DFT results

[PBE perturbation theory] Zn zeolitic imidazolate framework (position 2: Br, positions 4 and 5: Cl): refractive index = 1.507
[r2SCAN, of the electrons alone] CaBaLi2H6 (space group P4/mmm): refractive index = 2.151, birefringence = 0.001
[r2SCAN, of the electrons alone, at long wavelengths] InYSe2 (space group R-3m): refractive index = 2.878, birefringence = 0.210
[PBE-D4] Be zeolitic imidazolate framework (position 2: F, positions 4 and 5: Cl): refractive index = 1.501, static permittivity = 2.51, largest sphere that fits = 7.38 Å
[PBE-D3] Be-ZIF (2-Cl, 4-Cl, 5-Cl): refractive index = 1.539, static permittivity = 2.62, density = 1.61 g/cm³
[r2SCAN, of the electrons alone] HfSnO4 (space group Cmmm): refractive index = 2.044, birefringence = 0.131
[PBE-D4] Zn zeolitic imidazolate framework (position 2: Cl, positions 4 and 5: N): refractive index = 1.300, static permittivity = 2.10, density = 1.08 g/cm³
[r2SCAN, of the electrons alone, at long wavelengths] La2ScAlO6 (space group R-3): refractive index = 2.138, birefringence = 0.061
[r2SCAN, of the electrons alone, at long wavelengths] Pb2TlO2Cl3 (space group C2/m): refractive index = 2.192, birefringence = 0.177
[PBE perturbation theory] Be zeolitic imidazolate framework (position 2: Br, positions 4 and 5: Cl): refractive index = 1.570
[PBE-D3] Mg-ZIF (2-Br, 4-Br, 5-Br): refractive index = 1.527, largest sphere that fits = 8.47 Å
[r2SCAN, of the electrons alone, at long wavelengths] AlGaLa2O6 (space group R-3): refractive index = 2.116, birefringence = 0.032
[r2SCAN, of the electrons alone, at long wavelengths] TaSn2InO8 (space group C2/m): refractive index = 2.091, birefringence = 0.111
[PBE-D3] ATO-type SiO2 with 5 CH2 bridges: refractive index = 1.538, static permittivity = 3.90, density = 1.92 g/cm³